Simulation summary

compound  space group  functional  remark  ΔE_mix vs. P-62m MoFeB and P-62m MoCoB [meV/atom]
molybdenum iron cobalt boride (Mo3Fe2CoB3)  No. 38  TPSS  doubtful: it includes the strain energy of another functional's geometry  -2.647